Computed values

- hcp Co in P63/mmc, vacancy of Co, in the lowest form on its migration path: DFT-PBEsol defect-induced magnetic moment change ΔM -1.0 Bohr magnetons